formula & space group & system & method & remark & result \\
\hline
TiSi2 & Cmcm & H trapped at a vacancy of Si, the lowest of the inequivalent Si sites, H next to 3 Ti and 3 Si & RPBE on rescaled r2SCAN geometries & not checked against measurements & binding energy of interstitial H to the vacancy (positive if they attract, without zero-point energy) 0.96 eV; binding energy of interstitial H to the vacancy (positive if they attract, with zero-point energy from r2SCAN) 1.01 eV \\
TaN & P$\bar{6}$2m, #189 & V_N–H complex, hydrogen with 5 Ta and 2 N in its coordination shell & r2SCAN+rVV10 on rescaled r2SCAN geometries & not checked against measurements & binding energy of interstitial H to the vacancy (positive if they attract, without zero-point energy) 0.73 eV; binding energy of interstitial H to the vacancy (positive if they attract, with zero-point energy from r2SCAN) 0.79 eV \\
RuO$_{2}$ & P4$_{2}$/mnm, #136 & V_Ru–H complex, nearest neighbors of H: 1 O & PBEsol on rescaled r2SCAN geometries & not checked against measurements; run without spin, though r2SCAN would give the crystal moments & binding energy of interstitial H to the vacancy (positive if they attract, without zero-point energy) 1.24 eV \\
Cu & Fm$\bar{3}$m, #225 & H–vacancy complex, nearest neighbors of H: 5 Cu & PBEsol on rescaled r2SCAN geometries & - & binding energy of interstitial H to the vacancy (positive if they attract, without zero-point energy) 0.27 eV; binding energy of interstitial H to the vacancy (positive if they attract, with zero-point energy from r2SCAN) 0.27 eV \\
RuTi & Pm$\bar{3}$m, #221 & V_Ru–H complex, hydrogen with 1 Ru and 4 Ti in its coordination shell & RPBE on rescaled r2SCAN geometries & not checked against measurements & binding energy of interstitial H to the vacancy (positive if they attract, without zero-point energy) 0.86 eV; binding energy of interstitial H to the vacancy (positive if they attract, with zero-point energy from r2SCAN) 0.89 eV \\
TiAl$_{3}$ & I4/mmm, #139 & V_Ti–H complex, hydrogen with 1 Ti and 3 Al in its coordination shell & r2SCAN+rVV10 on rescaled r2SCAN geometries & not checked against measurements; a site further from the vacancy may bind it more & binding energy of interstitial H to the vacancy (positive if they attract, without zero-point energy) -0.08 eV; binding energy of interstitial H to the vacancy (positive if they attract, with zero-point energy from r2SCAN) -0.07 eV \\
MoC & P$\bar{6}$m2, #187 & V_Mo–H complex, nearest neighbors of H: 1 C & r2SCAN+rVV10 on rescaled r2SCAN geometries & not checked against measurements & binding energy of interstitial H to the vacancy (positive if they attract, without zero-point energy) 0.94 eV; binding energy of interstitial H to the vacancy (positive if they attract, with zero-point energy from r2SCAN) 0.96 eV \\
ZrSi$_{2}$ & Cmcm, #63 & V_Si–H complex, symmetry-distinct Si site of lowest energy, 2 H–Zr and 2 H–Si contacts & DFT (r2SCAN) & not checked against measurements & binding energy of interstitial H to the vacancy (positive if they attract, without zero-point energy) 0.96 eV; binding energy of interstitial H to the vacancy (positive if they attract, with zero-point energy) 1.00 eV \\
Ti$_{2}$CN & I4$_{1}$/amd, #141 & V_C–H complex, H coordinated to 6 Ti, one N atom shifted from its own site onto the C sublattice & DFT (r2SCAN) & not checked against measurements; the lone vacancy reconstructs, with one N atom moved from its own site to a site of C & binding energy of interstitial H to the vacancy (positive if they attract, without zero-point energy) 2.17 eV; binding energy of interstitial H to the vacancy (positive if they attract, with zero-point energy) 2.33 eV \\
NbC & Fm$\bar{3}$m, #225 & V_Nb–H complex, nearest neighbors of H: 1 C & PBEsol on rescaled r2SCAN geometries & not checked against measurements & binding energy of interstitial H to the vacancy (positive if they attract, without zero-point energy) 1.98 eV; binding energy of interstitial H to the vacancy (positive if they attract, with zero-point energy from r2SCAN) 2.02 eV \\
Au & Fm$\bar{3}$m, #225 & H–vacancy complex, nearest neighbors of H: 3 Au & r2SCAN+rVV10 on rescaled r2SCAN geometries & - & binding energy of interstitial H to the vacancy (positive if they attract, without zero-point energy) 0.35 eV; binding energy of interstitial H to the vacancy (positive if they attract, with zero-point energy from r2SCAN) 0.33 eV \\
IrO$_{2}$ & P4$_{2}$/mnm, #136 & V_O–H complex, hydrogen with 3 Ir and 1 O in its coordination shell & RPBE on rescaled r2SCAN geometries & not checked against measurements & binding energy of interstitial H to the vacancy (positive if they attract, without zero-point energy) 0.71 eV; binding energy of interstitial H to the vacancy (positive if they attract, with zero-point energy from r2SCAN) 0.87 eV \\
V$_{2}$AlC & P6$_{3}$/mmc, #194 & V_C–H complex, nearest neighbors of H: 6 V & PBEsol on rescaled r2SCAN geometries & not checked against measurements & binding energy of interstitial H to the vacancy (positive if they attract, without zero-point energy) 1.20 eV; binding energy of interstitial H to the vacancy (positive if they attract, with zero-point energy from r2SCAN) 1.20 eV \\
PtAl2 & Fm-3m & H trapped at a vacancy of Al, H next to 1 Pt and 1 Al & DFT (r2SCAN) & not checked against measurements & binding energy of interstitial H to the vacancy (positive if they attract, without zero-point energy) 0.60 eV; binding energy of interstitial H to the vacancy (positive if they attract, with zero-point energy) 0.61 eV \\
RuAl & Pm$\bar{3}$m, #221 & V_Ru–H complex, nearest neighbors of H: 1 Ru & r2SCAN+rVV10 on rescaled r2SCAN geometries & not checked against measurements & binding energy of interstitial H to the vacancy (positive if they attract, without zero-point energy) 0.56 eV; binding energy of interstitial H to the vacancy (positive if they attract, with zero-point energy from r2SCAN) 0.62 eV \\
VN & P-6m2 & H trapped at a vacancy of N, H next to 6 V and 8 N & RPBE on rescaled r2SCAN geometries & not checked against measurements & binding energy of interstitial H to the vacancy (positive if they attract, without zero-point energy) 0.89 eV; binding energy of interstitial H to the vacancy (positive if they attract, with zero-point energy from r2SCAN) 1.02 eV \\